{"compound": "KLiSi10O21", "space_group": "P2/c", "system": "element: Si", "method": "an NMR calculation (GIPAW in r2SCAN-L, calibrated on measured shifts)", "site-averaged δ_iso(²⁹Si) [ppm]": -110}